Computed values

Task: estimate the HISS result for a lanthanum substitutional on hafnium in m-HfO2 (spin magnetic moments of 1 and 0 μB in charge states 0 and -1, respectively) (remark: such values missed their lab check).
Answer: Eem for electron capture at q = 0 (vertical, if radiative) 3.66 eV

Q: What does DD-r2SCAN give for a silicon substitutional on nitrogen in GaN (spin state with total moment 1 μB for defect charge +2 and 2 μB for defect charge +1, metastable form of the defect at charge +2) (remark: one charge is never the lowest (negative U); the same atoms are lower as another defect; such values missed their lab check)?
A: The Eem for electron capture at q = +2 (vertical, if radiative) is 2.47 eV, the optical ionization energy (vertical) for electron detrapping from charge +1 is 3.49 eV, the vertical transition energy for radiative hole capture, initial charge state +1 is 0.20 eV and the vertical optical transition energy for hole ionization at q = +2 is 1.22 eV.

Task: estimate the HSE06 result for a copper substitutional on silicon in alpha-quartz SiO2 (spin magnetic moments of 3 and 2 μB in charge states 0 and -1, respectively) (remark: such energies were too low in their lab check).
Answer: Eem for electron capture at q = 0 (vertical, if radiative) 4.89 eV, optical ionization energy (vertical) for electron detrapping from charge -1 6.75 eV, vertical transition energy for radiative hole capture, initial charge state -1 1.07 eV and vertical optical transition energy for hole ionization at q = 0 2.94 eV

Task: estimate the HSE06 result for a molybdenum substitutional on zirconium in monoclinic ZrO2 (P21/c) (spin magnetic moments of 2 and 3 μB in charge states 0 and -1, respectively) (remark: the host also self-traps holes; such energies were too low in their lab check).
Answer: vertical transition energy for radiative hole capture, initial charge state -1 2.62 eV and vertical optical transition energy for hole ionization at q = 0 5.28 eV

Task: estimate the HISS result for a substitutional antimony impurity adjacent to a substitutional selenium impurity in Si (spin magnetic moments of 0 and 1 μB in charge states +1 and 0, respectively) (remark: it has rearranged away from the named sites; such values missed their lab check).
Answer: Eem for electron capture at q = +1 (vertical, if radiative) 0.06 eV, optical ionization energy (vertical) for electron detrapping from charge 0 0.15 eV, vertical transition energy for radiative hole capture, initial charge state 0 1.27 eV and vertical optical transition energy for hole ionization at q = +1 1.36 eV

Task: estimate the DD-r2SCAN result for a phosphorus substitutional on oxygen in sapphire (Al2O3) (spin magnetic moments of 1 and 0 μB in charge states +4 and +3, respectively) (remark: it has rearranged away from the named sites; an unsure charge correction; such values missed their lab check).
Answer: Eem for electron capture at q = +4 (vertical, if radiative) 4.14 eV, optical ionization energy (vertical) for electron detrapping from charge +3 7.81 eV, vertical transition energy for radiative hole capture, initial charge state +3 2.34 eV and vertical optical transition energy for hole ionization at q = +4 6.01 eV

Q: What does DD-r2SCAN give for a boron interstitial in 4H-SiC (spin magnetic moments of 1 and 0 μB in charge states +2 and +1, respectively) (remark: such values missed their lab check)?
A: The Eem for electron capture at q = +2 (vertical, if radiative) is 1.33 eV, the optical ionization energy (vertical) for electron detrapping from charge +1 is 2.49 eV, the vertical transition energy for radiative hole capture, initial charge state +1 is 1.02 eV and the vertical optical transition energy for hole ionization at q = +2 is 2.17 eV.

Task: estimate the DD-r2SCAN result for an oxygen-site vacancy adjacent to a hydrogen interstitial in β-Ga2O3 (C2/m) (4-fold Ga-coordinated O site, mean distance 2.01 Å, total magnetic moment 0 μB for q = +3 and 1 μB for q = +2, metastable configuration for q = +2) (remark: one charge is never the lowest (negative U); the pair isn't bound at some charges; the host also self-traps holes; such values missed their lab check).
Answer: vertical transition energy for radiative hole capture, initial charge state +2 3.06 eV

Task: estimate the HISS result for a nitrogen-on-silicon antisite in beta-Si3N4 (spin magnetic moments of 1 and 0 μB in charge states -2 and -3, respectively) (remark: such values missed their lab check).
Answer: Eem for electron capture at q = -2 (vertical, if radiative) 0.32 eV, optical ionization energy (vertical) for electron detrapping from charge -3 4.35 eV, vertical transition energy for radiative hole capture, initial charge state -3 2.28 eV and vertical optical transition energy for hole ionization at q = -2 6.31 eV

Task: estimate the HISS result for a selenium substitutional on oxygen in InGaZnO4 (P2/m) (cation-ordered structure, O site coordinated by 1 Ga + 3 In, average distance 2.15 Å, total magnetic moment 1 μB for q = +3 and 0 μB for q = +2, metastable configuration for q = +2) (remark: it has rearranged away from the named sites; one charge is never the lowest (negative U); an unsure charge correction; such values missed their lab check).
Answer: Eem for electron capture at q = +3 (vertical, if radiative) 1.04 eV and vertical optical transition energy for hole ionization at q = +3 3.01 eV

Q: What does HSE06 give for a substitutional nickel impurity in diamond (C) (spin magnetic moments of 3 and 2 μB in charge states -1 and -2, respectively) (remark: such energies were too low in their lab check)?
A: The Eem for electron capture at q = -1 (vertical, if radiative) is 0.43 eV, the optical ionization energy (vertical) for electron detrapping from charge -2 is 0.82 eV, the vertical transition energy for radiative hole capture, initial charge state -2 is 4.48 eV and the vertical optical transition energy for hole ionization at q = -1 is 4.87 eV.